NaGe₃₀MoTe₃₂ (R3m) by r²SCAN+rVV10 (remark: the magnetic order is undecided) → magnetic moment 0.0 μB/atom